py-sc-fermi, on r2SCAN's energies with HSE06's band edges gives Lu2Sn2O7 [Fd-3m] (put: donor, on: anion, density: saturated, kelvin: 300, level: hse06-edges) a log₁₀(ne/cm⁻³) at room temperature of 6.5, a log10 of the dissolved n-type dopant concentration (atoms/cm³) of 17.3 and a distance of the Fermi level below the conduction band edge (Ec − EF) at room temperature of 0.72 eV.